Calculations on the C_O-Hᵢ complex in HZO (Pc, #7) (O position, neighbour shell 2 Hf + 1 Zr averaging 2.11 Å, spin moment 1 μB at q = +2, 0 μB at q = +1, metastable at q = +1) with HSE (remark: it has rearranged away from the named sites; one charge is never the lowest (negative U); the host also self-traps holes; such barriers missed their lab check, and real ones can be far lower) yield a classical barrier for hole capture at charge state +1 (configuration-coordinate diagram) of 0.40 eV and a Marcus activation energy for hole capture by the defect in charge state +1 of 0.37 eV.
With HSE, we obtain for Ti on La's site in hexagonal La2O3 (P-3m1) (net spin 0 μB at charge -1 and 1 μB at charge -2) (remark: the spin is unsure; a lower electronic state was found; such barriers missed their lab check, and real ones can be far lower) a ΔE_b for electron capture, q = -1 (classical, from potential energy curves along the configuration coordinate) of 0.09 eV and a Marcus barrier for electron capture in charge state -1 of 0.09 eV.
With HSE, we obtain for the point defect Niᵢ in monoclinic hafnium oxide (P2₁/c, #14) (total spin moment of 1 μB in the +1 charge state and 0 μB in the 0 charge state) (remark: a lower electronic state was found; one vibration describes it poorly; such barriers missed their lab check, and real ones can be far lower) a ΔE_b for electron capture, q = +1 (classical, from potential energy curves along the configuration coordinate) of 0.30 eV and a Marcus barrier for electron capture in charge state +1 of 0.07 eV.
With DD-r2SCAN, we obtain for the Cl_C-Hᵢ complex in 4H-silicon carbide (P6₃mc, #186) (h configuration on the C sublattice, M(q = +1) = 1 μ_B, M(q = 0) = 0 μ_B, with the q = +1 state metastable) (remark: such barriers missed their lab check, and real ones can be far lower) a ΔE_b for electron capture, q = +1 (classical, from potential energy curves along the configuration coordinate) of 0.25 eV and a Marcus barrier for electron capture in charge state +1 of 0.06 eV.
Calculations on the point defect Zn_Ti in rutile (titanium dioxide) (net magnetization 0 μB (q = 0), 1 μB (q = -1), metastable geometry for q = -1) with HISS (remark: one charge is never the lowest (negative U); the carrier changes its orbital on the way; depends on the cell's size; the host also self-traps holes; from an extrapolated curve; such barriers missed their lab check, and real ones can be far lower) yield a classical barrier for hole capture at charge state -1 (configuration-coordinate diagram) of 1.13 eV.